{"compound": "CdHg2S3", "space_group": "No. 44", "system": "(100) slab, film 8.3 angstroms in thickness", "method": "r2SCAN", "ionisation energy [eV]": 5.95}
{"compound": "InGaB2As4", "space_group": "No. 1", "system": "(010) slab, film 7.4 angstroms in thickness", "method": "HSE06", "ionisation energy [eV]": 5.39}
{"compound": "SrAg2Te2", "space_group": "P-3m1", "system": "(10-11) surface, 14.2 Å film", "method": "HISS", "ionisation energy [eV]": 5.00}
{"compound": "PbSnS2", "space_group": "C2/m", "system": "(010) surface, 4.1 Å film", "method": "r2SCAN", "ionisation energy [eV]": 4.92}
{"compound": "Ag2HfCl6", "space_group": "P-31m", "system": "sheet, 4 layers", "method": "HSE06+D3", "remark": "doubtful: the cell may not be fully relaxed", "ionisation energy [eV]": 7.96}
{"compound": "CdHg2Se2Te", "space_group": "Cmc21", "system": "(110) surface, 19.8 Å film", "method": "r2SCAN", "ionisation energy [eV]": 5.44}
{"compound": "Ca2V2O7 (calcium pyrovanadate)", "space_group": "No. 12", "system": "(110) slab, film 5.6 angstroms in thickness", "method": "HSE06", "ionisation energy [eV]": 7.80}
{"compound": "Hf3ZrS8", "system": "Te substituting for S (next to 2 Hf and 1 Zr) in a sheet, 1 in 24", "method": "r2SCAN", "ionisation energy [eV]": 6.50}
{"compound": "CsBr3 (cesium tribromide)", "space_group": "No. 166", "system": "(11-20) slab, film 6.4 angstroms in thickness", "method": "HISS+SOC", "ionisation energy [eV]": 7.74}
{"compound": "W5S7Se3", "system": "atomically thin sheet", "method": "r2SCAN", "remark": "doubtful", "ionisation energy [eV]": 5.64}
{"compound": "Sb2Se3 (antimony selenide)", "system": "atomically thin sheet", "method": "r2SCAN+D4", "ionisation energy [eV]": 5.28}
{"compound": "NaPSe3", "space_group": "C2/m", "system": "(010) surface, 15.3 Å film", "method": "PBEsol", "ionisation energy [eV]": 4.39}
{"compound": "Ga2AlPAs2", "space_group": "No. 44", "system": "(010) slab, film 11.9 angstroms in thickness", "method": "HLE16", "ionisation energy [eV]": 6.51}
{"compound": "LuAgTe2", "space_group": "No. 164", "system": "(10-10) slab, film 11.1 angstroms in thickness", "method": "r2SCAN", "ionisation energy [eV]": 5.26}
{"compound": "SrMg2O3", "space_group": "Immm", "system": "(100) surface, 10.0 Å film", "method": "r2SCAN", "ionisation energy [eV]": 4.65}
{"compound": "LiCN4H2O", "system": "B_C in a sheet, 1 of 4 replaced", "method": "HSE06", "ionisation energy [eV]": 5.57}